MgSc intermetallic [#12]
functional: DFT (PBEsol)
average nearest-neighbor distance around Sc (CN = 12): 3.197 angstrom
average nearest-neighbor distance around Mg (CN = 12): 3.193 angstrom

SiGe2N4 [#122]
functional: HSEsol
computed band gap: 4.1 eV

TaNb3AsP3 [#8], V_P^{0} defect (site 3 of 3), 24-atom cell, from the pure elements
functional: optB88-vdW
remark: doubtful: it includes the strain energy of another functional's geometry
E_form: 4.3 eV

Hf3ZrS5Se3 [#6], V_Se^{0} defect (site 3 of 3), 36-atom cell, from the pure elements
functional: r2SCAN+D3(BJ)
E_form: 3.7 eV

zirconium titanium nitride Zr2TiN3 [#164], (10-10) face, 8.2 Å film
functional: DFT (PBE)
work function Φ: 3.7 eV

zirconium scandium gallium telluride Zr4Sc2GaTe2 [#38]
functional: DFT (PBE)
electronic DOS in a window of about ±0.4 eV centered on the Fermi energy: 0.532 states/eV per atom

hP12-WB2, Cr_W defect, 1 in 16
functional: DFT (PBEsol)
a: 2.996 angstrom
lattice parameter c: 13.90 angstrom
⟨d⟩ from the doped site to its 10 NNs: 2.290 angstrom
relative change in volume per atom: -0.825 %

MgHg2S2Se [#156]
functional: DFT (PBEsol)
a: 4.174 angstrom
lattice parameter c: 10.18 angstrom
crystallographic density Dx: 6.145 g/cm³
mean nearest-neighbour (NN) spacing: 2.530 angstrom
minimum interatomic distance: 2.491 angstrom

CaF2 [Fm-3m], neutral O interstitial, 48-atom cell, F-rich
functional: DFT (PBE)
remark: doubtful: it includes the strain energy of another functional's geometry
E_form: 3.6 eV

tantalum oxide Ta2O5 [#65], Zr_Ta defect, 1 in 8
functional: DFT (PBE)
substitutional energy: 0.7 eV

Sn2Pt2S4Te3Se, two-dimensional crystal
functional: LAK
remark: doubtful: it includes the strain energy of another functional's geometry
formation enthalpy: -0.2 eV per atom

Ga3PAs2 (100) [#119], 5.9 Å film
functional: PBEsol+D3
surface energy γ: 1.0 J m-2

LiAsSe2 (110) [#12], 10.8 Å film
functional: DFT (PBEsol)
extent of the slab's atomic coordinates along the surface normal: 8.437 angstrom

SnGeSi2O8 [P1]
functional: DFT (PBEsol)
conduction-band effective mass: 0.68 mₑ

hafnium iron germanide HfFeGe [#189]
functional: DFT (PBE)
computed band gap: 0.0 eV

mercury selenide HgSe [#154], (10-10) face, 12.4 Å film
functional: DFT (PBE)
surface energy γ: 0.2 J m-2

InGaSSe [R3m], sheet, 1 layer
functional: PBE+D3(BJ)
ionization potential: 5.9 eV

Ti3MoSi2C6 [#5]
functional: PET-OMAD-S (machine-learned potential)
cell volume per atom: 12 Å^3/atom

silver copper sulfide AgCuS2 [#14], (010) face, 7.2 Å film
functional: PBE+D3(BJ)
remark: doubtful: it includes the strain energy of another functional's geometry
surface energy γ: 0.7 J m-2

HfSeTe [#156], Sb_Se defect, 1 in 9
functional: PET-OMat-S (machine-learned potential)
remark: doubtful: it includes the strain energy of another functional's geometry
substitutional energy: 2.3 eV

magnesium zinc oxide Mg2ZnO3 [#11]
functional: DFT (PBEsol)
formation enthalpy: -2.3 eV per atom

CoFe intermetallic, film, in (100) orientation,, about 8 Å thick, with Pt for the outermost Fe
functional: DFT (LDA)
electronic DOS in a window of about ±0.2 eV centered on the Fermi energy: 1.182 states/eV per atom
largest atomic spin magnetic moment: 2.773 Bohr magnetons

scandium indium nitride Sc4In3N7 [#8], V_N^{0} defect (site 7 of 7), 42-atom cell
functional: DFT (PBEsol)
average outward breathing displacement of the defect's nearest neighbours: 0.055 angstrom
maximum displacement of a host atom from its unrelaxed position: 0.124 angstrom

ordered Hf0.75Ti0.25O2 (010) [#71], 10.0 Å film
functional: DFT (PBEsol)
surface energy γ: 1.2 J m-2